DFT results

formula, space group, system, theory, remark, result
rhombohedral PdNiO2 (palladium nickel oxide), "R-3m, no. 166", "(0001) biaxial strain, ε_∥ = +1%, ε_⊥ = 0", HSE06, -, lowest zone-center optical phonon frequency (negative if imaginary) -370.5 1/cm
hexagonal YCo3B2 (yttrium cobalt boride), "P6/mmm, no. 191", constrained to the ScCo3B2 lattice, PBEsol, doubtful, magnetic moment 0.00 Bohr magnetons per atom
OsN2, Pnnm, -, r2SCAN, without LO-TO splitting, highest optical phonon frequency at Γ 867 1/cm
rhombohedral PbBrI, "R-3m, no. 166", -, r²SCAN+D3(BJ), -, V/N 39.2 A^3/atom